First-principles data

According to r2SCAN meta-GGA, a nanosheet of MnNiSTe in R3m, No. 160 (1L) (remark: doubtful: it includes the strain energy of another functional's geometry) has a ΔE_f of -0.5 eV per atom.
At the DFT (PBEsol) level, Ta8In2SnPbC4 in Imm2 shows a ΔE_f of -0.4 eV per atom.